(112̄0) CuPt-ordered In₀.₅Ga₀.₅Sb surface in #160, film thickness 4.5 Å by DFT (LDA) => ionisation energy 5.0 eV
Hf₃S₄Se₂, neutral Se on the S site (Se(S)) (site 2 of 4) in a sheet, 27-atom host supercell by DFT-HSE06 (remark: doubtful) => ionisation energy 6.4 eV